crystal & system & method & remark & result \\
\hline
gaseous SnCl2(NH2)2 & name: diamidodichlorotin & CCSD(T)//ωB97X-D3(BJ) & not checked against measurements & IP_vert 10.42 eV; adiabatic ionization energy 9.35 eV; vertical electron affinity 0.22 eV; EA_adiab 1.51 eV; anion vertical electron detachment energy (VEDE) 2.97 eV \\
amorphous TiO2 with 4.1 OH per nm², carrying the product of Mo(CO)6 → Mo(CO)5* + CO & H2 adsorbed, 1.46 nm² cell & optB88-vdW//r2SCAN+rVV10 & not checked against measurements; one patch of a glass that a learned potential made & adsorption energy for molecular (undissociated) adsorption, negative if favorable -0.09 eV \\